Calculated properties

The recoil ejection of TiF from the surface of fluorinated anatase TiO2(101), with 5.2 terminal F and 5.2 bridging F per nm² (whole-group outward normal kick of TiF (shared ligands counted), surface bonds 5 Ti-O + 1 F-Ti, Ti depth 2.80 Å below the highest atom, 1.16 nm² cell at 0 K) was studied in r²SCAN, where its mean length of its Ti–O bonds with the surface prior to the kick equals 1.94 Å, its initial length of the F–Ti bond to the surface equals 1.99 Å, its length of the group's internal Ti-F bond before the kick equals 1.99 Å, its total Bader charge of the group before recoil equals 1.62 e, its Bader charge on the kicked Ti atom before the kick equals 2.30 e and its mean partial charge from Bader analysis on the oxygen attached to it before momentum transfer equals -1.14 e.